{"formula": "TiO2 (anatase, 8 f.u.) with Sc on 2 of the Ti sites and Cl on 2 of the O sites", "case": "minimum-energy configuration among those examined, symmetry P1, at zero applied stress, ideal anatase axes ordered a ≤ b", "xc": "LDA", "remark": "the same calculation in PBEsol on the r2SCAN+rVV10 structure missed its lab check", "ion-clamped dielectric constant in the a direction": 5.47, "high-frequency dielectric constant along b": 5.52, "optical permittivity ε∞ along c": 4.61}
{"formula": "(110) surface of silicon with every outermost atom terminated by a single hydrogen atom", "case": "etch step (*Si)SiF3 + H2O(g) → *SiH + SiF3(OH)(g) (H2O breaking the last Si-Si back bond; once the site has reacted with 2 HF), in-plane cell area of 1.25 nm²", "xc": "transition-state theory on rev-vdW-DF2//r2SCAN+rVV10", "remark": "r2SCAN+rVV10 missed its lab check on barriers", "log base 10 of the number of barrier crossings per second per open site from the gas at 25 °C and 1 Torr": -14.2, "log base 10 of the number of barrier crossings per second per open site from the gas at 250 °C and 1 Torr": -7.3, "log base 10 of the number of barrier crossings per second per open site from the gas at 600 °C and 1 Torr": -3.6, "common logarithm of the rate coefficient in s⁻¹ for crossing the barrier from the adsorbed state at 25 °C": -8.2}